compound & space group & case & functional & remark & result \\
\hline
CrB-type TaB & - & [100], [010] shear strain component = +1.5% & r2SCAN meta-GGA & - & density of states within about 0.2 eV of the Fermi level 0.201 states/eV per atom; mean Fermi velocity 6.765 10⁵ m/s; energy relative to the unstrained cell 1.941 meV/atom; shear stress 3.723 GPa \\
monoclinic AlGa2InAs4 & #8 & - & DD-r2SCANH & - & computed smallest direct gap 1.406 eV \\
tetragonal Na4Cs4PoTe3 & #107 & - & HSE06 hybrid DFT & - & volume 41.4 Å³ per atom \\
Sc2ZnAl3 & R-3m & - & HSE06 hybrid DFT & - & volume 17.8 Å³ per atom \\
KAcSeTe & R3m & - & BEEF-vdW & without LO-TO splitting & highest zone-center phonon frequency 134 cm⁻¹ \\
Mn2Co2HfZrSi4 & C222 & - & DFT (PBEsol) & - & formation energy -0.70 eV per atom \\
trigonal Zn4SSe2Te & #156 & - & DFT-LDA & - & formation energy -0.62 eV per atom \\
orthorhombic SnGe2Si5 & #25 & biaxial ε_∥ = -1.2%, (100) plane & PET-OMat-S (machine-learned potential) & - & energy relative to the unstrained cell 3.418 meV/atom; mean in-plane stress, positive in tension -1.956 GPa \\